First-principles data

Compound, Space group, Functional, Result
tetragonal In2TeO6, "P42/mnm, no. 136", DFT-r2SCAN, energy spacing of the two uppermost valence bands 0.21 eV
monoclinic sodium lead uranium telluride Na2Pb3UTe6, "C2/m, no. 12", r2SCAN+rVV10, energy above hull (E_hull) 13 meV per atom; cohesive energy per atom 3.51 eV per atom; ρ 6.98 g/cm3; E_form (SOC) -0.743 eV per atom
cubic ScVRu2 intermetallic, "Fm-3m, no. 225", DFT-r2SCAN, number of electrons in occupied 3d states per Sc atom 1.9; centre of gravity of the occupied Sc 3d states with respect to the Fermi energy -2.89 eV; number of electrons in occupied 3d states per V atom 3.7; centre of gravity of the occupied V 3d states with respect to the Fermi energy -2.58 eV; number of electrons in occupied 4d states per Ru atom 7.4; centre of gravity of the occupied Ru 4d states with respect to the Fermi energy -2.95 eV
tetragonal Mg2ZnSn intermetallic, "P4/mmm, no. 123", DFT-r2SCAN, unscreened Drude plasma energy 8.23 eV; minimum unscreened plasma energy over polarizations 7.74 eV; ħω of the lowest plasmon 12.71 eV; −Re(ε)/Im(ε) at a wavelength of 633 nm 0.52; αs (opaque sample) 24 %; luminous transmittance of a 10 nm thick film 11 %
monoclinic Ba2AgTl3 intermetallic, "Cm, no. 8", DFT-r2SCAN, interband ε2 at 0.5 eV 41; interband ε2 at 0.75 eV 35; interband ε2 at 1 eV 33; interband ε2 at 1.25 eV 29; interband ε2 at 1.5 eV 27; interband ε2 at 2 eV 19
rhombohedral Mg3Ni2Sn2 intermetallic, "R-3m, no. 166", DFT-r2SCAN, principal component of the electric field gradient at the nickel site 3.03 ×10²¹ V/m²; EFG asymmetry (Ni) 0.00; Ni quadrupolar coupling constant CQ (absolute value) 11.8 MHz; highest-frequency Ni NQR line 5.92 MHz; principal component of the electric field gradient at the tin site 24.2 ×10²¹ V/m²; EFG asymmetry (Sn) 0.00
CoGe2, Cmce, DFT-r2SCAN, Co-3d N(EF) per eV per Co atom 0.62; Ge-4s N(EF) per eV per Ge atom 0.041; Ge-4p N(EF) per eV per Ge atom 0.13
cubic lanthanum manganese titanium oxide LaMn3Ti4O12, "Im-3, no. 204", r2SCAN+U, magnetization M 0.80 μB per atom
trigonal rubidium silver calcium fluoride Rb3Ag2CaF9, "P-3m1, no. 164", DFT-r2SCAN, electron effective mass mn* (density of states) 5.9 m0; effective density of states in the conduction band at 300 K 3.6e+20 per cm³; energy difference from the first conduction band to the next with the same spin 0.02 eV; hole eff. mass 2.6 m0; hole density-of-states effective mass 5.1 m0; Nv at 300 K 2.9e+20 per cm³
MgAuZn2, Cmcm, DFT-r2SCAN, unscreened Drude plasma energy 6.90 eV; minimum unscreened plasma energy over polarizations 5.24 eV; ħω of the lowest plasmon 10.11 eV; −Re(ε)/Im(ε) at a wavelength of 633 nm 1.1; αs (opaque sample) 21 %; luminous transmittance of a 10 nm thick film 20 %
rhombohedral calcium silver gold germanide CaAg2Au4Ge, "R-3m, no. 166", DFT-r2SCAN, reflectance at 450 nm 71 %; reflectance at 550 nm 67 %; reflectance at 633 nm 71 %; reflectance at 650 nm 72 %
monoclinic K3SbO4, "P2/c, no. 13", DFT-r2SCAN, elastic shear modulus 21.4 GPa; E-modulus 57.0 GPa; Poisson coefficient 0.33; ρ 3.88 g/cm3; bulk modulus of elasticity 55.2 GPa; Ranganathan–Ostoja-Starzewski anisotropy index 9.8